* GeBiSb₃Te₇ (P3m1): r2SCAN+rVV10 electron effective mass 0.13 m₀
* PbGeBr₆ (P312): PBE+D3(BJ) electron effective mass 0.89 m₀
* Hf₃CaSr₂O₉ (P4/mmm), at 4.5 GPa: DFT (r2SCAN) electron effective mass 0.48 m₀
* cubic AlCs₃F₆ (Fm-3m), [111] axis strained by +2%, remaining dimensions unchanged: DFT-PBEsol electron effective mass 0.43 m₀
* K₂Se (P6₃/mmc), at 0.5 GPa: DFT-PBE electron effective mass 0.25 m₀
* Cd₂GeSiO₆ (R3): DFT-PBE electron effective mass 0.23 m₀
* delafossite TaCuN₂, +1.6% (10-10) biaxial strain, out-of-plane dimension fixed: DFT (r2SCAN) (remark: doubtful) electron effective mass 0.38 m₀
* ZrPbO₃ (Amm2), (001)-plane biaxial strain: +1%: DFT (LDA) electron effective mass 0.33 m₀
* ZnAlInO₄ (R3m), (0001)-plane biaxial strain: +1%: DFT-PBE electron effective mass 0.24 m₀
* GaInS₂, 2D slab, cell parameters taken from InGaSe₂: GLLB-SC electron effective mass 0.23 m₀
* SnGe₂SiO₈ (Cmm2): DFT-PBE electron effective mass 0.23 m₀
* BeLa2Sb2S (P-6m2): r2SCAN+rVV10 electron effective mass 0.54 m₀
* PtHfS₄ (P2/m): r2SCAN+D3(BJ) electron effective mass 0.44 m₀
* SnHfCl₈ (P2): DFT-PBE (remark: doubtful) electron effective mass 3.45 m₀
* ZrHfMg₂O₆ (P4/mmm): DFT (r2SCAN) electron effective mass 0.30 m₀
* NiAs-type MgTe, (10-10)-plane biaxial strain: -1%: DFT-PBEsol electron effective mass 0.28 m₀